Crystal	Symmetry	System	measured	Theory	Remark	Result
Hg$_2$TeF$_5$	P4$_1$2$_1$2	-	-	r2SCAN+rVV10	-	volume 18.2 Å³/atom
YNiAl$_2$	Cmcm	spin-orbit: if heavy	-	r2SCAN meta-GGA	-	resistivity at 300 K of a square wire 8 nm wide in r2SCAN, with any correction for spin-orbit coupling 21.2 μΩ cm
PdBe$_2$	Fd$\bar{3}$m	spin-orbit: if heavy	-	isotropic Eliashberg theory in r2SCAN	-	superconducting temperature by isotropic Eliashberg theory in r2SCAN, with any correction for spin-orbit coupling 4.6 K
TiTaO$_4$	I$\bar{4}$m2	-	-	DFT (PBEsol)	-	density 6.66 g/cm³; energy above competing phases 38 meV/atom; states at Fermi level 0.70 per eV per atom
LuBiAlTe$_3$	P$\bar{3}$m1	-	-	HSE06 with spin-orbit coupling	-	computed band gap 0.28 eV
BaCu$_2$O$_4$	P4/mnc	-	-	r2SCAN+U	-	computed least direct gap 1.87 eV
tungsten trioxide	P2$_1$/c	temperature: 300	-	r2SCAN+U	-	lattice thermal conductivity in its best direction at 300 K by the Boltzmann equation in r2SCAN+U 11.06 W/(m K); mean lattice thermal conductivity with one isotope of each element at 300 K by the Boltzmann equation in r2SCAN+U 8.59 W/(m K); share of the heat-carrying phonons' scattering that is by four-phonon collisions at 300 K by the Boltzmann equation in r2SCAN+U 6.1 %; free path beyond which half of the heat is carried at 300 K by the Boltzmann equation in r2SCAN+U 17.4 nm; lattice thermal conductivity along a at 300 K by the Boltzmann equation in r2SCAN+U 11.06 W/(m K); lattice thermal conductivity along b at 300 K by the Boltzmann equation in r2SCAN+U 8.65 W/(m K)
Cd$_2$Si$_3$Se$_8$	P$\bar{4}$	-	-	r2SCAN meta-GGA	-	density 4.44 g/cm³; energy above competing phases 27 meV/atom; cohesive energy 3.37 eV/atom
BeW$_3$O$_7$ (21$\bar{3}$0)	P6$_3$	-	-	r2SCAN meta-GGA	-	surface energy 1.85 J/m2
HfTaSb	Pnma	-	-	r2SCAN meta-GGA	-	energy of formation -0.37 eV/atom
NaTi$_2$BrCl$_8$	C2/c	-	-	r2SCAN+U+rVV10	-	volume 25.2 Å³/atom
TiV$_2$C$_3$	C2/m	-	-	r2SCAN meta-GGA	-	phonon-limited resistivity at 300 K along the best direction 32.83 μΩ cm
KSiB$_3$	R$\bar{3}$m	-	-	r2SCAN+rVV10	-	net moment 0.00 μB/atom
Ti$_2$VTc (311)	Fm$\bar{3}$m	-	-	r2SCAN meta-GGA	-	surface energy 2.48 J/m2
TlHg$_3$Cd$_3$GeSb$_3$Se$_{12}$ (10$\bar{1}$1)	R3	-	-	r2SCAN+rVV10	may be polar	surface energy 0.52 J/m2
Sc4ZrAu5	R-3m	-	-	r2SCAN meta-GGA	-	density 10.69 g/cm³; cohesive energy 4.67 eV/atom; states at Fermi level 0.669 per eV per atom
Y$_2$TaReB$_8$	Pmc2$_1$	-	-	r2SCAN meta-GGA	-	computed least direct gap 0.50 eV
ThTeSe$_2$	P2$_1$/m	temperature: 600, phases: crystal	-	r2SCAN+rVV10	-	volume of the crystal at 600 K, by ab initio dynamics 31.53 Å³ per atom
B$_{22}$P$_3$SeS$_3$	P$\bar{3}$m1	-	-	r2SCAN with the gap of HSE06, with independent particles	-	highest principal long-wave refractive index 2.57; energy of the single oscillator that stands for its dispersion 7.7 eV
CaGe$_3$Si$_4$	P$\bar{3}$m1	gap: own, wavelength: 365, period: 100, width: 30, height: 150	-	Meep, on r2SCAN	-	wire-grid extinction ratio at 365 nm 53.7 dB; wire-grid transmittance at 365 nm 55 %
Na$_4$Al$_4$Ge$_{12}$Si$_7$	P$\bar{4}$3n	-	-	r2SCAN meta-GGA	-	density 3.54 g/cm³; cohesive energy 3.65 eV/atom
LiCa$_5$Mg$_9$P$_9$S	P3m1	-	-	HSE06 hybrid DFT	-	net moment 0.00 μB/atom
silicon	-	-	density = 2.33 g/cm³ (diamond type), cohesive energy = 4.63 eV per atom (0 K)	r2SCAN meta-GGA	-	density 2.31 g/cm³; energy above competing phases 0 meV/atom; cohesive energy 4.67 eV/atom
NbVZn$_4$Ga$_2$	P4/mmm	-	-	r2SCAN meta-GGA	-	density 7.88 g/cm³; energy above competing phases 8 meV/atom; cohesive energy 3.07 eV/atom; states at Fermi level 0.25 per eV per atom
Al2C	R-3m	-	-	r2SCAN+D4	-	volume 13.1 Å³/atom
InGeTaO$_6$	P4$_2$nm	-	-	DD-r2SCANH with spin-orbit coupling	-	computed band gap 5.17 eV
K$_6$MgBr$_6$Cl$_2$	Fm$\bar{3}$m	-	-	r2SCAN meta-GGA	-	computed band gap 5.02 eV
Ba2ZrON2	P4/nmm	-	-	B3LYP	-	computed least direct gap 2.28 eV; density 5.65 g/cm³; energy above competing phases 12 meV/atom
KNbTe$_2$ (10$\bar{1}$2)	P6$_3$/mmc	-	-	r2SCAN meta-GGA	-	work function 3.41 eV
LiYAlB$_6$ (013)	Pmma	-	-	r2SCAN meta-GGA	-	work function 3.68 eV
BeSiB$_2$N$_4$	Pmn2$_1$	-	-	HSE06 hybrid DFT	-	energy of formation -1.18 eV/atom
Mg3Cd5SbN	Cm	-	-	r2SCAN meta-GGA	-	net moment 0.00 μB/atom